First-principles data

- Heusler Co₂MnGa (Fm3̄m), -2.4% [110] uniaxial strain, lateral dimensions fixed: DFT-PBEsol net moment 1.01 μB/atom; vs measured: unstrained Co2MnGa (cubic Heusler, Fm-3m): saturation moment per atom = 1 μB
- Y2SnGeO7 (Cm): DFT-r2SCAN (remark: doubtful) hole mass (harmonic mean over directions) 3.407 m_e
- La₂Au₆In (Fm3̄m): PET-MAD-S 1.6 (machine-learned potential) bulk modulus 93 GPa
- BaCaPd₂Si₂ (P4mm): DFT-PBEsol energy of formation -0.68 eV/atom